Simulation summary

When the gas-phase reaction C6H5NH2 + SiH(OSiH3)3 → H2 + Si(OSiH3)3(NHC6H5) (second reactant: a molecular model of a hydride; surface modeled: silica) is calculated with ωB97X-D3(BJ), the H-H distance (new bond in the first product) is 0.76 Å, the H-H Mayer bond order (new bond in the first product) is 1.00, the newly formed Si–N bond distance in product 2 is 1.71 Å, the BO_Mayer(Si–N) of the new bond in product 2 is 1.18 and the Hirshfeld (stockholder) charge on the reaction-centre Si of the second product is 0.59 e. We ran r²SCAN on a Ga atom (bonded to 4 O; 2.93 Å from the defect) at interstitial H (charge +1; as a hydroxyl; nearest metals Ga at 2.3 Å, Zn at 2.6 Å, Zn at 2.7 Å, Ga at 2.9 Å and In at 3.1 Å) in low-density amorphous InGaZnO4 (5.53 g/cm³) (remark: such values missed their lab check; a learned potential made the glass; the sign means little, as η is near 1) and found that its nuclear quadrupole coupling constant C_Q of ⁷¹Ga is -10.8 MHz and its quadrupolar asymmetry parameter η_Q is 0.91. We ran ωB97M-V//ωB97X-D3(BJ) on the gas-phase dissociation Mo(NtBu)(NMe2)2⁺ → Mo(NtBu)(NMe2)⁺ + NMe2 (remark: not checked against measurements; a ground state's spin is unsure) and found that its energy of dissociation at 0 K is 3.74 eV. We ran scalar-relativistic MP2 on the P–Cl pair (neutral atoms, isolated) (lowest electronic state found, relative to the separate atoms) (remark: not checked against measurements) and found that its pair potential V(r) at r = 1.6 Å is 0.032 eV and its pair potential V(r) at r = 1.8 Å is -2.632 eV. We ran r²SCAN on vacant O site in amorphous In–Ga oxide (In:Ga = 3:1) (180-atom sample no. 3) (remark: a learned potential made the glass; not checked against measurements; the RPA puts such levels lower in energy) and found that its trap depth below E_C of the (+2/0) level, with the energetically preferred site taken for each charge is -0.66 eV. When a 3-atom Mo cluster on Cu(111) (lowest form found, unreacted with the surface) is calculated with GGA-PBEsol (remark: the same calculation in r2SCAN+rVV10 missed its lab check), the E_b/n relative to isolated adatoms (positive = attractive) is 2.06 eV, the dissociation energy for loss of one atom as an isolated adatom is 2.75 eV, the ΔE per atom relative to bulk metal is 2.19 eV and the per-atom atomisation energy of the adsorbed cluster into gas-phase atoms, leaving the clean slab is 4.93 eV. When Co at the Σ3 (111)[1-10] symmetric tilt grain boundary in bcc Nb (one solute atom per 0.76 nm²) is calculated with GGA-PBEsol (remark: the same calculation in r2SCAN missed its lab check; a lower structure of the clean boundary exists), the segregation energy at the most stable site, relative to a substitutional site in bulk Nb (negative = favorable segregation) is -1.08 eV. We ran PBE0-D3(BJ)//ωB97X-D3(BJ) on e + RuOI → O + RuI+ + 2e (dissociative ionization, gas phase) (remark: not checked against measurements; a ground state's spin is unsure) and found that its thermodynamic threshold (T = 0 K) is 12.38 eV. When a C atom (in CH3; bonded to 3 H, and to 3 Ru of the surface) of reacted HfCp2Me2 (split into C11H13Hf (on Ru) and CH3 (on Ru)) on clean (0001) surface of ruthenium (coverage 0.99 per nm²) is calculated with RPBE ΔSCF on r²SCAN+rVV10 geometries (remark: its lab check passed, but had no case like this; other products may be lower), the C 1s BE (vs. E_F, one-point calibration to experiment) is 284.32 eV. We ran PBE0-D3(BJ)//ωB97X-D3(BJ) on the formation of PtH2Cl2(CO)2 from PtCl2(CO)2 and H2 by gas-phase oxidative addition (remark: the same calculation in ωB97M-V missed its lab check on transition metals' reaction enthalpies) and found that its enthalpy of reaction at 298 K is 85.3 kJ mol⁻¹. We ran r²SCAN on GaN (wurtzite), Mg content 33.3% and Ta content 16.7% of cation sites (stress-free, one quasi-random Ga24Mg16Ta8N48 cell) (remark: not checked against measurements) and found that its cell parameter a is 3.306 Å and its lattice parameter c is 5.210 Å. When cyclo[CCHCH(O)CHCH]* → cyclo[CCCH(O)CHCH]* + H* on Mo(321) is calculated with harmonic transition-state theory on optB88-vdW//rev-vdW-DF2 (remark: the same calculation in rev-vdW-DF2 missed its lab check on barriers), the log10 k_fwd (s⁻¹) at 200 °C is 10.7, the log10 k_fwd (s⁻¹) at 300 °C is 11.2, the log10 k_fwd (s⁻¹) at 400 °C is 11.6 and the log10 of the reverse rate coefficient in s⁻¹ per surface site at 300 °C, for unit coverages of the reacting species is 3.2.